Simulation summary

At the ωB97M-V//ωB97X-D3(BJ) level, gaseous CH2SiMe3 (name: trimethylsilylmethyl radical) shows a cation relaxation energy (E_rearranged − E_neutral geometry) of -2.42 eV and an E(anion, optimized) − E(anion, neutral geometry) of -0.28 eV.
According to ωB97M-V//ωB97X-D3(BJ), gaseous Fe(CO)4(OH2) (name: aquatetracarbonyliron) has an energy change of the cation on relaxation from the neutral geometry of -0.95 eV and an energy of the optimised anion (weakly bound fragments) relative to the anion at the neutral geometry of -1.35 eV.
According to ωB97M-V//ωB97X-D3(BJ), gaseous CHCl2I (name: dichloroiodomethane) has an energy change of the cation on relaxation from the neutral geometry of -0.16 eV and an energy of the optimised anion (weakly bound fragments) relative to the anion at the neutral geometry of -1.36 eV.
At the ωB97M-V//ωB97X-D3(BJ) level, gaseous HfI(NMe2)3 (name: tris(dimethylamido)iodohafnium) shows an energy change of the cation on relaxation from the neutral geometry of -0.63 eV.
At the ωB97M-V//ωB97X-D3(BJ) level, gaseous SbOF2 (name: difluorooxoantimony) (remark: a ground state's spin is unsure) shows an energy change of the cation on relaxation from the neutral geometry of -0.48 eV.
According to ωB97M-V//ωB97X-D3(BJ), gaseous AlMe3 (name: trimethylaluminium (TMA)) has an energy change of the cation on relaxation from the neutral geometry of -0.86 eV.
At the ωB97M-V//ωB97X-D3(BJ) level, gaseous GaHCl2 (name: dichlorohydridogallium) shows an energy change of the cation on relaxation from the neutral geometry of -0.75 eV and an E(anion, optimized) − E(anion, neutral geometry) of -1.17 eV.
At the ωB97M-V//ωB97X-D3(BJ) level, gaseous Ru(MeCp)H (name: hydrido(methylcyclopentadienyl)ruthenium) shows an energy change of the cation on relaxation from the neutral geometry of -0.35 eV.
At the ωB97M-V//ωB97X-D3(BJ) level, gaseous GeF2Br2 (name: dibromodifluorogermane) shows an energy change of the cation on relaxation from the neutral geometry of -0.52 eV and an E(anion, optimized) − E(anion, neutral geometry) of -1.40 eV.
According to ωB97M-V//ωB97X-D3(BJ), gaseous SiMe3(OPh) (name: trimethyl(phenoxy)silane) has an energy change of the cation on relaxation from the neutral geometry of -0.63 eV.
According to ωB97M-V//ωB97X-D3(BJ), gaseous SiOF(OH) (name: fluoro(hydroxo)oxosilicon) has an energy change of the cation on relaxation from the neutral geometry of -0.60 eV and an E(anion, optimized) − E(anion, neutral geometry) of -0.78 eV.
According to ωB97M-V//ωB97X-D3(BJ), gaseous Ir(Me-amd)(C2H4) (name: (N,N'-dimethylacetamidinato)(ethylene)iridium) has an energy change of the cation on relaxation from the neutral geometry of -0.31 eV.
According to ωB97M-V//ωB97X-D3(BJ), gaseous GeCl3(dmae) (name: trichloro(2-dimethylaminoethoxy)germane) has a cation relaxation energy (E_rearranged − E_neutral geometry) of -2.36 eV.
At the ωB97M-V//ωB97X-D3(BJ) level, gaseous CHFBr (name: bromofluoromethyl radical) shows an energy change of the cation on relaxation from the neutral geometry of -0.80 eV and an E(anion, optimized) − E(anion, neutral geometry) of -1.11 eV.
According to ωB97M-V//ωB97X-D3(BJ), gaseous Te(OH)(OEt) (name: ethoxo(hydroxo)tellurium) has an energy change of the cation on relaxation from the neutral geometry of -0.33 eV.
At the ωB97M-V//ωB97X-D3(BJ) level, gaseous Sc(SH) (name: (sulfanyl)scandium) (remark: a ground state's spin is unsure; spin-contaminated) shows an energy change of the cation on relaxation from the neutral geometry of 0.00 eV and an E(anion, optimized) − E(anion, neutral geometry) of -0.11 eV.
According to ωB97M-V//ωB97X-D3(BJ), gaseous Ni(PF3) (name: (trifluorophosphine)nickel) has an energy change of the cation on relaxation from the neutral geometry of -0.66 eV and an E(anion, optimized) − E(anion, neutral geometry) of -0.12 eV.
According to ωB97M-V//ωB97X-D3(BJ), gaseous CoO2 (name: cobalt dioxide) (remark: a ground state's spin is unsure; spin-contaminated; lacks the spin-orbit correction) has a cation relaxation energy (E_rearranged − E_neutral geometry) of -1.86 eV.
At the ωB97M-V//ωB97X-D3(BJ) level, gaseous Si(OMe)3(OCH2CF3) (name: trimethoxy(2,2,2-trifluoroethoxy)silane) shows an energy change of the cation on relaxation from the neutral geometry of -0.86 eV.
According to ωB97M-V//ωB97X-D3(BJ), gaseous MoHCl2 (name: dichlorohydridomolybdenum) has an energy change of the cation on relaxation from the neutral geometry of -0.25 eV and an E(anion, optimized) − E(anion, neutral geometry) of -0.64 eV.
According to ωB97M-V//ωB97X-D3(BJ), gaseous AsO2Br (name: bromodioxoarsenic) has an energy change of the cation on relaxation from the neutral geometry of -0.52 eV and an E(anion, optimized) − E(anion, neutral geometry) of -1.47 eV.
At the ωB97M-V//ωB97X-D3(BJ) level, gaseous ZrMeCl2 (name: dichloro(methyl)zirconium) shows an energy change of the cation on relaxation from the neutral geometry of -0.34 eV.
At the ωB97M-V//ωB97X-D3(BJ) level, gaseous CuO2 (name: copper dioxide) (remark: a ground state's spin is unsure) shows a cation relaxation energy (E_rearranged − E_neutral geometry) of -0.53 eV and an E(anion, optimized) − E(anion, neutral geometry) of 0.00 eV.
At the ωB97M-V//ωB97X-D3(BJ) level, gaseous IrCp(PF3) (name: (cyclopentadienyl)(trifluorophosphine)iridium) (remark: a ground state's spin is unsure) shows an energy change of the cation on relaxation from the neutral geometry of -0.40 eV and an E(anion, optimized) − E(anion, neutral geometry) of -0.40 eV.
According to ωB97M-V//ωB97X-D3(BJ), gaseous PH (name: phosphorus monohydride) has an energy change of the cation on relaxation from the neutral geometry of 0.00 eV and an E(anion, optimized) − E(anion, neutral geometry) of 0.00 eV.
At the ωB97M-V//ωB97X-D3(BJ) level, gaseous ZnBr (name: zinc monobromide) shows an energy change of the cation on relaxation from the neutral geometry of -0.11 eV and an E(anion, optimized) − E(anion, neutral geometry) of -0.26 eV.
According to ωB97M-V//ωB97X-D3(BJ), gaseous ZnH(NHtBu) (name: (tert-butylamido)hydridozinc) has an energy change of the cation on relaxation from the neutral geometry of -0.19 eV.
At the ωB97M-V//ωB97X-D3(BJ) level, gaseous SnMe2(NMe2) (name: (dimethylamido)dimethyltin) shows an energy change of the cation on relaxation from the neutral geometry of -0.89 eV and an E(anion, optimized) − E(anion, neutral geometry) of -0.56 eV.
According to ωB97M-V//ωB97X-D3(BJ), gaseous Zn(tBu)2 (name: bis(tert-butyl)zinc) has an energy change of the cation on relaxation from the neutral geometry of -0.47 eV.
According to ωB97M-V//ωB97X-D3(BJ), gaseous GeMe3(StBu) (name: (tert-butanethiolato)trimethylgermane) has an energy change of the cation on relaxation from the neutral geometry of -0.27 eV.
At the ωB97M-V//ωB97X-D3(BJ) level, gaseous SnMe3(O2CH) (name: (formato)trimethyltin) shows an energy change of the cation on relaxation from the neutral geometry of -1.42 eV.
According to ωB97M-V//ωB97X-D3(BJ), gaseous Ge(OMe)2 (name: dimethoxogermanium) has a cation relaxation energy (E_rearranged − E_neutral geometry) of -0.79 eV.